DFT results

aluminum interstitial in amorphous MgAl2O4, charge state +3, averaged over cells / r2SCAN (remark: not checked against measurements; a learned potential made the glass; a lower path may be missing) / barrier for 10 Å migration out of its deepest site: 3.60 eV
sodium interstitial in amorphous InGaZnO4, charge state +1, averaged over cells / DD-PBE0 on r²SCAN geometries (remark: not checked against measurements; a learned potential made the glass) / barrier for 10 Å migration out of its deepest site: 2.08 eV
molybdenum interstitial in amorphous Zr2Al2O7, charge state +3, averaged over cells / r²SCAN+rVV10 on r²SCAN geometries (remark: not checked against measurements; a learned potential made the glass; a lower path may be missing; a saddle is unconfirmed) / barrier for 10 Å migration out of its deepest site: 5.88 eV
copper interstitial in amorphous Al2SiO5, charge state +1, averaged over cells / HSE06 on r²SCAN geometries (remark: not checked against measurements; a learned potential made the glass) / barrier for 10 Å migration out of its deepest site: 1.34 eV